Calculated properties

clean Cu(111) vs. SiOCH modelled as methylated a-SiO₂ with 2.8 Si-CH₃/nm² and 1.4 OH/nm², initial uptake of SiH2I2 after the inhibitor aniline (100 Pa; a full layer wherever it stays), partial pressure of the precursor: 10 Pa by transition-state theory on optB88-vdW//r2SCAN+rVV10 (no better than guessing on published processes) (remark: r2SCAN+rVV10 missed its lab check on sticking probabilities; first steps on ideal surfaces, not a film's selectivity; one patch of a glass that a learned potential made; the slab may have a lower form; this approach missed its lab check on selectivity; uptake on SiOCH is rough) -> log10 of the Cu(111)/SiOCH uptake rate ratio at 250 °C 8.3, log10 of the Cu(111)/SiOCH uptake rate ratio at 400 °C 7.7, log10 of the Cu(111)/SiOCH uptake rate ratio at 550 °C 7.3